Calculated properties

YZr (space group Pmmn)
functional: r2SCAN meta-GGA
magnetic moment per atom: 0.09 μB per atom

Ni₂Pd₁₃ (space group P1̄)
functional: r2SCAN meta-GGA
magnetic moment per atom: 0.45 μB per atom

CrNi₃Pt₁₂ (space group P4/mmm)
functional: r2SCAN meta-GGA
magnetic moment per atom: 0.00 μB per atom

Ta6CoRh5 (space group Immm)
functional: r2SCAN meta-GGA
magnetic moment per atom: 0.03 μB per atom